{"formula": "C1 Hf1 N1 W1", "sg": "R3m, no. 160", "case": "5 GPa", "xc": "r2SCAN meta-GGA", "density of states within about 0.2 eV of the Fermi level [states/eV per atom]": 0.292, "mean Fermi velocity [10⁵ m/s]": 6.811}